Simulation summary

1. MoTiTe4 (space group P-6m2), neutral Te-on-Ti antisite, 24-atom cell: r²SCAN+rVV10 DOS near EF (about ±0.4 eV) 0.291 states/eV per atom
2. MoN (space group P63/mmc), Ge substituting for Mo (site 1 of 2), 1 in 16: PBEsol DOS near EF (about ±0.4 eV) 0.403 states/eV per atom
3. Sr2Ni3Pd3Sn (space group P1): BLYP DOS near EF (about ±0.4 eV) 0.904 states/eV per atom, alloy formation enthalpy from the C2/m parent compounds Sr2Pd6Sn and Sr2Ni6Sn 15.47 meV/atom
4. CoPd (space group P-6m2, #187), Al atom occupying a Co lattice site (next to 9 Co and 3 Pd), 25% Al: LDA DOS near EF (about ±0.4 eV) 0.985 states/eV per atom, spin polarization near EF -52.42 %, net spin magnetisation per cell 5.942 Bohr magnetons, largest local magnetic moment (spin contribution) 2.028 Bohr magnetons
5. SrPt3 (space group R-3m, #166), neutral O at an interstitial site, 36-atom cell: MS-PBEl DOS near EF (about ±0.4 eV) 0.549 states/eV per atom
6. H-phase Ti2AlN, Si atom occupying an Al lattice site, 25% Si: PBEsol DOS near EF (about ±0.4 eV) 0.439 states/eV per atom
7. Pt2Al (space group I4/mmm, #139), neutral Al vacancy defect, 27-atom cell: PBEsol DOS near EF (about ±0.4 eV) 0.381 states/eV per atom
8. ordered Hf0.375Zr0.625N (space group R-3m, #166): HSE06 DOS near EF (about ±0.4 eV) 0.278 states/eV per atom
9. Mg4Pd3In (space group P4/mmm): PBEsol DOS near EF (about ±0.4 eV) 0.346 states/eV per atom
10. TaNbAgS4, neutral Ta vacancy defect in a sheet, 28-atom cell: r²SCAN+SOC DOS near EF (about ±0.4 eV) 0.420 states/eV per atom
11. MoPt2SiGe2 (space group Pmc21), neutral C interstitial, 24-atom cell: optB88-vdW DOS near EF (about ±0.4 eV) 0.290 states/eV per atom
12. TaNbRh6 (space group P4/mmm): vdW-DF-cx DOS near EF (about ±0.4 eV) 0.634 states/eV per atom